* monoclinic Pd5B2(100) deposited on cubic GaAs(110): r²SCAN+rVV10 closest atomic contact across the interface 2.39 angstrom, interface dipole barrier -0.14 eV
* ε-GaSe(0001) deposited on cubic Si(111): r²SCAN+rVV10 closest atomic contact across the interface 3.39 angstrom